First-principles data

Crystal & Symmetry & System & Theory & Remark & Result \\
\hline
ZnBe2Te3 & C2 & - & r2SCAN+rVV10 & - & density 5.34 g/cm³; energy above competing phases 9 meV/atom; cohesive energy 3.30 eV/atom \\
AgNbO$_3$ & C2/m & - & G0W0@r2SCAN (with r2SCAN's spin-orbit coupling added) & - & calculated least direct gap by G0W0 with spin-orbit coupling 3.29 eV; calculated excess of the least direct gap over the band gap by G0W0 with spin-orbit coupling 0.02 eV \\
CoFeF$_6$ & P-1 & - & r2SCAN+U & - & density 3.30 g/cm³; energy above competing phases 17 meV/atom \\
Mo$_4$Fe$_3$Si$_5$ & Amm2 & - & DFT-r2SCAN & - & volume 12.3 Å³/atom \\
SnSiP$_2$ & P2$_1$2$_1$2$_1$ & - & r2SCAN+rVV10 & - & volume 21.0 Å³/atom \\
Tc$_4$Os$_3$Al & C2/m & - & DFT-r2SCAN & - & volume 14.0 Å³/atom \\
Cu$_7$O$_4$(AsO$_4$)F$_4$ & Fdd2 & - & DFT-r2SCAN & - & formation energy -1.12 eV/atom \\
Ni$_2$CoSe$_6$ & Pbca & - & DFT-r2SCAN & - & calculated band gap 0.00 eV \\
BiAuSc$_2$O$_6$ & Imma & - & r2SCAN+rVV10 & - & formation energy -2.36 eV/atom \\
CaRuO$_3$(O$_2$) & C2/m & - & DFT-r2SCAN & - & magnetic moment 0.00 μB/atom \\
B$_5$C$_{36}$N$_5$ & P1 & element: N & DFT-r2SCAN & - & mean screening shift of N 1s 1.65 eV \\
NdAlBi$_2$ & P2$_1$/m & - & r2SCAN+rVV10 & 4f moments left out & magnetic moment 0.00 μB/atom \\